Calculated properties

## interface of GaAsP (P content 50%) with germanium on a (110) Ge substrate
HSE06 + SOC results
valence-band edge of GaAs₀.₅P₀.₅ above that of Ge: -0.745 eV
calculated Eg(GaAs₀.₅P₀.₅): 1.643 eV
calculated Eg(Ge): 0.716 eV

## interface of strontium zirconate with LaSc₀.₇₅In₀.₂₅O₃ on a (001) SrZrO₃ substrate
a dielectric-dependent hybrid + SOC results
valence-band edge of SrZrO₃ above that of LaSc₀.₇₅In₀.₂₅O₃: -0.569 eV
calculated Eg(SrZrO₃): 5.925 eV
calculated Eg(LaSc₀.₇₅In₀.₂₅O₃): 6.322 eV

## interface of aluminum nitride with In₀.₀₆₂₅Al₀.₈₁₂₅Ga₀.₁₂₅N on a (101̄0) AlN substrate
HSE06 + SOC results
remark: this method failed a lab check: barrier for holes
valence-band edge of AlN above that of In₀.₀₆₂₅Al₀.₈₁₂₅Ga₀.₁₂₅N: -0.275 eV

## CaZrO3/SrZrO3 on SrZrO3(001)
a dielectric-dependent hybrid + SOC results
valence-band edge of CaZrO₃ above that of SrZrO₃: 0.097 eV
calculated Eg(CaZrO₃): 5.981 eV
calculated Eg(SrZrO₃): 5.925 eV

## Ba0.5Pb0.5SnO3/LaInO3 on LaInO3(001)
a dielectric-dependent hybrid + SOC results
valence-band edge of Ba₀.₅Pb₀.₅SnO₃ above that of LaInO₃: -0.124 eV
calculated Eg(Ba₀.₅Pb₀.₅SnO₃): 2.972 eV
calculated Eg(LaInO₃): 4.780 eV

## interface of aluminum nitride with AlGaN (Al content 12.5%) on a (0001) AlN substrate
HSE06 + SOC results
remark: this method failed a lab check: barrier for holes
valence-band edge of AlN above that of Al₀.₁₂₅Ga₀.₈₇₅N: -0.768 eV

## interface of strontium hafnate with lead hafnate on a (001) LaInO₃ substrate
a dielectric-dependent hybrid + SOC results
valence-band edge of SrHfO₃ above that of PbHfO₃: -1.191 eV
calculated Eg(SrHfO₃): 6.386 eV
calculated Eg(PbHfO₃): 3.333 eV

## MgS/Si0.0625Ge0.9375 on GaAs(110)
HSE06 + SOC results
valence-band edge of MgS above that of Si₀.₀₆₂₅Ge₀.₉₃₇₅: -3.258 eV
calculated Eg(MgS): 4.532 eV
calculated Eg(Si₀.₀₆₂₅Ge₀.₉₃₇₅): 0.736 eV

## interface of InAlAs (In content 93.75%) with Hg₀.₅Mg₀.₅S₀.₂₅Se₀.₄₃₇₅Te₀.₃₁₂₅ on a (110) GaSb substrate
HSE06 + SOC results
valence-band edge of In₀.₉₃₇₅Al₀.₀₆₂₅As above that of Hg₀.₅Mg₀.₅S₀.₂₅Se₀.₄₃₇₅Te₀.₃₁₂₅: 0.626 eV
calculated Eg(In₀.₉₃₇₅Al₀.₀₆₂₅As): 0.334 eV
calculated Eg(Hg₀.₅Mg₀.₅S₀.₂₅Se₀.₄₃₇₅Te₀.₃₁₂₅): 1.255 eV

## interface of LaGa₀.₇₅Lu₀.₂₅O₃ with SrZr₀.₅Ti₀.₅O₃ on a (001) SrTiO₃ substrate
a dielectric-dependent hybrid + SOC results
valence-band edge of LaGa₀.₇₅Lu₀.₂₅O₃ above that of SrZr₀.₅Ti₀.₅O₃: 0.543 eV
calculated Eg(LaGa₀.₇₅Lu₀.₂₅O₃): 6.095 eV
calculated Eg(SrZr₀.₅Ti₀.₅O₃): 4.705 eV

## interface of β-Al₀.₇₅In₀.₂₅GaO₃ with β-Ga₂O₃ on a (010) β-AlGaO₃ substrate
a dielectric-dependent hybrid + SOC results
remark: this method failed a lab check: barrier for holes
valence-band edge of β-Al₀.₇₅In₀.₂₅GaO₃ above that of β-Ga₂O₃: 0.084 eV

## interface of β-(In₀.₁₂₅Ga₀.₈₇₅)₂O₃ with β-AlGaO₃ on a (2̄01) β-Ga₂O₃ substrate
a dielectric-dependent hybrid + SOC results
remark: this method failed a lab check: barrier for holes
valence-band edge of β-(In0.125Ga0.875)2O3 above that of β-AlGaO3: 0.298 eV

## Ba0.5Sr0.5GeO3/LaScO3 on YScO3(001)
a dielectric-dependent hybrid + SOC results
valence-band edge of Ba₀.₅Sr₀.₅GeO₃ above that of LaScO₃: 0.067 eV
calculated Eg(Ba₀.₅Sr₀.₅GeO₃): 1.152 eV
calculated Eg(LaScO₃): 6.212 eV

## β-Al0.75In0.5Ga0.75O3/β-In0.5Ga1.5O3 on β-Al0.75In0.5Ga0.75O3(001)
a dielectric-dependent hybrid + SOC results
remark: this method failed a lab check: barrier for holes
valence-band edge of β-Al₀.₇₅In₀.₅Ga₀.₇₅O₃ above that of β-In₀.₅Ga₁.₅O₃: -0.023 eV

## interface of Sr₀.₅Ca₀.₅Zr₀.₇₅Ge₀.₂₅O₃ with barium titanate on a (001) Sr₀.₅Ca₀.₅Zr₀.₇₅Ge₀.₂₅O₃ substrate
a dielectric-dependent hybrid + SOC results
valence-band edge of Sr₀.₅Ca₀.₅Zr₀.₇₅Ge₀.₂₅O₃ above that of BaTiO₃: -0.654 eV
calculated Eg(Sr₀.₅Ca₀.₅Zr₀.₇₅Ge₀.₂₅O₃): 6.143 eV
calculated Eg(BaTiO₃): 3.198 eV

## interface of indium phosphide with ZnSeTe (Te content 62.5%) on a (110) InP substrate
HSE06 + SOC results
valence-band edge of InP above that of ZnSe₀.₃₇₅Te₀.₆₂₅: -0.188 eV
calculated Eg(InP): 1.384 eV
calculated Eg(ZnSe₀.₃₇₅Te₀.₆₂₅): 1.838 eV